DFT results

- Mg4I5Br3 (Cm): MACE-MPA-0+D3(BJ) (machine-learned potential) V/N 31.8 Å³ per atom
- tetragonal Pt8SiGe3 (P4/mmm): r2SCAN+D3(BJ)-ATM V/N 16.2 Å³ per atom
- trigonal Sn2CGe (P3m1): SevenNet-l3i5 (machine-learned potential) V/N 22.8 Å³ per atom
- monoclinic Al4InGaN6 (Cm): PET-MAD-S 1.6 (machine-learned potential) V/N 11.3 Å³ per atom
- monoclinic Al2TaNbO8 (Cm): LDA V/N 11.5 Å³ per atom
- rhombohedral ScAlGa2S6 (R3): PBE V/N 19.2 Å³ per atom
- CuFe2O4 (Fd-3m): PBEsol V/N 9.3 Å³ per atom
- rhombohedral InCu3O2 (R-3m): PBEsol V/N 15.4 Å³ per atom